DFT results

At the r2SCAN level, Cd substituting for Pd in Pd3AuSn2Sb6 (R-3) (1 in 6) shows a unit cell dimension a of 9.417 Å, a unit-cell parameter c of 11.48 Å, an average bond length at the dopant site (6 nearest neighbors) of 2.917 Å and a volume change per atom of 2.777 %.
According to HSE06, a Si_Sn center in cubic CuPdScSn (F-43m) (site fraction 1/8) (remark: doubtful: it includes the strain energy of another functional's geometry) has a substitution energy of 0.35 eV.
At the PBEsol+DMFT level, a sheet of HfTiTe4 (P2/m) (1 layer) shows a maximum dynamically screened moment of a d shell in the paramagnetic state of 0.139 Bohr magnetons, a maximum instantaneous local moment of a d shell of 1.520 Bohr magnetons and a mass enhancement factor of 1.137.
According to r2SCAN, a Ga_Sn center (site 3 of 3) in monoclinic Sn5SrTe6 (C2/m) (site fraction 1/15) has an average bond length at the dopant site (6 nearest neighbors) of 3.213 Å.
At the r²SCAN+rVV10 level, a sheet of Sn3CuO4 (Amm2) (1 layer) shows a cleavage energy E_cl of 0.39 J/m2.
According to PBEsol+DMFT, tetragonal Ga2MoTa2 (P4/mbm) has a maximum dynamically screened moment of a d shell in the paramagnetic state of 0.057 Bohr magnetons, a maximum instantaneous local moment of a d shell of 1.739 Bohr magnetons and a mass enhancement factor of 1.049.
At the r2SCAN level, an orthorhombic ordered InAs0.5Sb0.5(110) slab (Pmc21) (11.6 Å thick) shows an ionization potential of 4.90 eV.
At the WC level, a V_Si× center (next to 2 Si and 2 Te) in a sheet of Si2Te (24-atom supercell) (remark: doubtful) shows a vacuum work function of 3.95 eV.
At the HSE06 level, a Be_Si center in hexagonal silica (P6322) (site fraction 1/12) (remark: doubtful: the cell's symmetry or starting geometry may have kept it from a lower structure) shows a theoretical width of the largest electronic gap close to E_F of 5.395 eV, a theoretical gap between the highest occupied and lowest unoccupied levels of 1.283 eV and a maximum site-projected spin moment of 0.454 Bohr magnetons. In the lab, undoped SiO2 (quartz, P3121) shows a band gap of 9.0 eV (approximate).
According to r2SCAN, a W_Mo center in monoclinic thallium molybdate (C2) (site fraction 1/4) has a unit cell dimension a of 10.47 Å, a lattice constant b of 6.501 Å, a unit-cell parameter c of 8.051 Å, an average bond length at the dopant site (4 nearest neighbors) of 1.783 Å and a volume change per atom of 0.294 %.
According to PBEsol+DMFT, a Ga_Co center (site 2 of 2) in tetragonal Co3Ni (I4/mmm) (site fraction 1/24) has a maximum dynamically screened moment of a d shell in the paramagnetic state of 0.971 Bohr magnetons and a maximum instantaneous local moment of a d shell of 1.667 Bohr magnetons.
According to PBEsol, a (110) film of GaMgRu (thickness ~14 Å, In replacing the outermost Ga atoms) has an average distance from each atom to its closest neighbor of 2.578 Å, a vertical height h between the lowest and highest atoms of 11.92 Å and a distance from a substituent to the closest unsubstituted atom of the slab of 2.709 Å.
At the PBEsol level, the (10-10) surface of NaTl2CrCl6 (P-3m1) (17.9 Å film) shows an electron affinity (EA) of 4.09 eV.
According to PBEsol+D3(BJ), a sheet of triclinic BaBi2F12 (P-1) (1 layer thick) (remark: doubtful) has a hole conductivity effective mass (directional harmonic mean) of 6.914 m_0.
At the rev-vdW-DF2 level, orthorhombic Ge2Hf2NbTa (Immm) shows an electronic DOS in a window of about ±0.2 eV centered on the Fermi energy of 0.482 states/eV per atom.
According to PET-OMAD-S (machine-learned potential), a neutral Sc vacancy in YScTe (P4/nmm) (24-atom cell, from the pure elements) has a ΔE_f of 0.49 eV.
According to AM05, Ba substituting for Rb in RbLiTe (P4/nmm) (1 in 16) (remark: doubtful: it includes the strain energy of another functional's geometry) has a substitution energy of 0.54 eV.
At the PBEsol level, a Br_Se center in a sheet of CdPSSe2 (site fraction 1/12) (remark: doubtful) shows a substitution energy of 0.20 eV.
According to vdW-DF3-opt2, a sheet of HfZrS2Se2 (Pm) (2 layers) has an ionization potential of 6.01 eV.
According to LDA, In2HfSiO7 (Cm) (remark: doubtful: it includes the strain energy of another functional's geometry) has a formation energy referenced to the C2/m phases of In2Hf2O7 and In2Si2O7 of 1.197 meV per atom.
At the PBEsol level, an orthorhombic ordered Mg0.5Zn0.5S(010) slab (Pmc21) (20.3 Å thick) shows a surface formation energy of 0.58 J/m2.
According to AM05, a monoclinic Al6Co2Ni3Pt(100) slab (P2/m) (12.2 Å thick) has a magnetic moment per atom of 0.00 μB per atom.
According to HSE06, the (100) surface of Rb2RuCl5Br (I4mm) (14.1 Å film) has an ionization potential of 7.05 eV.
At the HSE06 level, a (100) film of KAuBr3 (about 11 Å thick (on the ordered crystal's own axes), with Cl for the outermost Br) shows an electron affinity (EA) of 5.05 eV.